DFT results

isolated slab with 5 metal-atom layers built from bulk P42/nmc HfO2 in the (001) orientation, indexed on a 3.6 × 3.6 × 5.2 Å cell, bare
functional: r²SCAN on r²SCAN+rVV10 geometries
remark: not checked against measurements
energy of the crystal that it was cut from relative to the bulk monoclinic (P21/c) phase: 147.5 meV per cation

isolated slab with 6 metal-atom layers built from bulk P42/nmc ZrO2 in the (110) orientation, indexed on a 3.6 × 3.6 × 5.2 Å cell, bare
functional: r²SCAN+rVV10
remark: not checked against measurements
energy of the crystal that it was cut from relative to the bulk monoclinic (P21/c) phase: 60.9 meV per cation

a free-standing (001) film of 6 cation layers cut from tetragonal (P42/nmc) Hf0.5Zr0.5O2, indexed on a 3.6 × 3.6 × 5.2 Å cell, Hf and Zr in alternate planes, in-plane lattice relaxed, with areas as cut, bare
functional: HSE06 on r²SCAN+rVV10 geometries
remark: not checked against measurements
energy of the crystal that it was cut from relative to the bulk monoclinic (P21/c) phase: 124.3 meV per cation